With r2SCAN, we obtain for Ag1 Al2 Pd2 Sc1 in P-3m1 an interband ε2 (0.5 eV) of 80, an interband ε2 (0.75 eV) of 47, an interband ε2 (1 eV) of 23, an interband ε2 (1.25 eV) of 16, an interband ε2 (1.5 eV) of 13 and an interband ε2 (2 eV) of 9.9.